Calculated properties

When a (110) slab of ScAlN₂ (P4/mmm) (d_slab = 6.4 Å) is calculated with SCAN, the ionization potential is 3.7 eV.